Simulation summary

## Sn2Se3Te (Pmn21), sheet, 1 layer
BEEF-vdW results
remark: doubtful
E_vac − E_VBM: 5.62 eV

## Cd3STe2(11-20) (P3m1), 8.9 Å film
PBEsol results
E_vac − E_VBM: 5.46 eV

## Cs2NaCrF6 (cesium sodium chromium fluoride) (Fm-3m), (110) surface, 6.1 Å film
LDA+U results
E_vac − E_VBM: 5.52 eV

## SnGe4S3Te2(11-20) (R3m), 4.0 Å film
HSE06 results
E_vac − E_VBM: 5.30 eV

## Pb2Cd2SnSe5 (R-3m), (11-20) surface, 6.3 Å film
r2SCAN results
E_vac − E_VBM: 4.48 eV

## HfGeO4 (I41/a), (101) surface, 13.2 Å film
r2SCAN results
E_vac − E_VBM: 6.46 eV

## CsGeBiBr6 (P312), (11-20) surface, 14.5 Å film
HSE06 results
E_vac − E_VBM: 6.99 eV

## ordered In0.25Al0.75Sb(11-20) (R3m), 8.8 Å film
N12 results
E_vac − E_VBM: 4.50 eV

## iron(II) pyrophosphate(010) (P2_1/c), 4.9 Å film
GAM results
E_vac − E_VBM: 4.91 eV

## cesium hexafluoroplatinate(IV) (Fm-3m), (110) surface, 9.5 Å film
PBE0@PBE results
E_vac − E_VBM: 8.51 eV

## Sn2TeSe6, Se_Sn× center in a sheet, 27-atom cell
PBEsol results
E_vac − E_VBM: 5.59 eV

## NiTa2F12 (nickel tantalum fluoride) (P-1), two-dimensional crystal, 2 layers
r2SCAN results
E_vac − E_VBM: 8.57 eV

## K2CuNbSe4 (potassium copper niobium selenide) (Fddd), (010) surface, 16.7 Å film
HSE06 results
E_vac − E_VBM: 5.22 eV

## M-type gadolinium tantalate(010), 16.5 Å film
PBEsol results
E_vac − E_VBM: 7.03 eV

## GaAl4N5 (I-4), (100) surface, 3.5 Å film
TASK results
E_vac − E_VBM: 5.43 eV

## antifluorite lithium sulphide(110) (Fm-3m), 4.0 Å film
PBEsol results
E_vac − E_VBM: 5.23 eV